Computed values

Formula; Symmetry; Functional; Imaginary dielectric function ε2 (interband only) at 0.5 eV; Imaginary dielectric function ε2 (interband only) at 0.75 eV; Imaginary dielectric function ε2 (interband only) at 1 eV; Imaginary dielectric function ε2 (interband only) at 1.25 eV; Imaginary dielectric function ε2 (interband only) at 1.5 eV; Imaginary dielectric function ε2 (interband only) at 2 eV
YZn12; I4/mmm; r2SCAN meta-GGA; 57; 52; 44; 31; 30; 37